We ran HSE06 hybrid DFT on hexagonal Pd$_{2}$AsTe (space group P$\bar{6}$m2) and found that its DOS near E$_{F}$ (about ±0.2 eV) is 0.456 states/eV per atom and its mean Fermi velocity ⟨v$_{F}$⟩ is 6.705 10⁵ m/s.

When tetragonal Sb$_{2}$CrO$_{2}$Se$_{3}$ (space group I4/mmm) is calculated with DFT-LDA, the DOS near E$_{F}$ (about ±0.2 eV) is 0.590 states/eV per atom, the spin polarisation near the Fermi level is 41.70 % and the largest on-site spin moment is 3.158 μB.